First-principles data

According to revTPSS, trigonal SnGeSi₂O₈ [P3m1] has a theoretical minimum direct band gap of 2.859 eV.